Zn6S4SeTe (P3m1) by r2SCAN -> ΔEf -0.84 eV/atom
NiRhVTa5 (P1, triclinic), P1 chemical order, 58% hetero-pairs by optPBE-vdW (remark: doubtful: it includes the strain energy of another functional's geometry) -> ΔEf -0.16 eV/atom
HgPt2Sc (P4/mmm, tetragonal) by WC -> ΔEf -0.73 eV/atom
C5FeO5 (C2/c, monoclinic) by r2SCAN+rVV10 -> ΔEf -0.73 eV/atom